r2SCAN run on TiCoGeH in P4/nmm finished: ρ = 7.00 g/cm³, energy relative to the most stable decomposition products = 90 meV per atom, cohesive energy (E_coh) = 4.27 eV/atom, total DOS at the Fermi energy = 0.49 per eV per atom
r2SCAN+rVV10 run on beryllium polyphosphate in P6/mcc finished: ρ = 1.73 g/cm³, energy relative to the most stable decomposition products = 66 meV per atom, cohesive energy (E_coh) = 5.59 eV/atom
PBE run on CsFeSiO4 in P63 finished: ρ = 3.75 g/cm³, energy relative to the most stable decomposition products = -21 meV per atom, cohesive energy (E_coh) = 5.33 eV/atom
r2SCAN+rVV10 run on Pb7Hg3S10 in R3m finished: ρ = 7.43 g/cm³, energy relative to the most stable decomposition products = 38 meV per atom, cohesive energy (E_coh) = 3.24 eV/atom